First-principles data

Si: the Si(001) surface with 1 N, 2 O and 2 H added, structure 31ceb5 by PBEsol → E − E_start -4.40 eV